{"compound": "SnGeS4", "space_group": "P2/m", "system": "sheet, 1 layer", "method": "PET-OMat-S (machine-learned potential)", "remark": "doubtful: it includes the strain energy of another functional's geometry", "E_form [eV/atom]": -0.28}